First-principles data

| Formula | Space group | Case | Theory | Result |
|---|---|---|---|---|
| CuIn₅Se₈ | #111 | - | r2SCAN | lattice thermal conductivity along a at 300 K by the Boltzmann equation in r2SCAN 3.72 W/(m K); lattice thermal conductivity along b at 300 K by the Boltzmann equation in r2SCAN 3.72 W/(m K); lattice thermal conductivity along c at 300 K by the Boltzmann equation in r2SCAN 3.26 W/(m K); free path beyond which half of the heat is carried at 300 K by the Boltzmann equation in r2SCAN 75.1 nm; mean lattice thermal conductivity with one isotope of each element at 300 K by the Boltzmann equation in r2SCAN 3.61 W/(m K); share of the heat-carrying phonons' scattering that is by four-phonon collisions at 300 K by the Boltzmann equation in r2SCAN 15.7 % |
| (001)-oriented Y₂Ni₄AlSi₃ surface | #115 | spin-paired calculation | PBEsol | surface energy 2.1 J/m² |